Computed values

crystal & system & functional & min. Mo-O bond distance [Å] & largest bonded Mo–O distance [Å] & shortest Mo-Mo bond distance [Å] & longest Mo–Mo bond [Å] & interatomic distance of the Mo-O bond (substrate to adsorbate) [Å] \\
\hline
Mo(110), with half a layer of O in threefold hollows (2×1) & surface Mo atom (bonded to 2 O and 10 Mo, and to O of the adsorbate; 1.1 Å below the adsorbate-free surface's top heavy atom) beside intact adsorbed CoCp(CO)2, coverage 0.89 per nm² & r2SCAN+rVV10 & 2.04 & 2.11 & 2.63 & 3.19 & 2.28 \\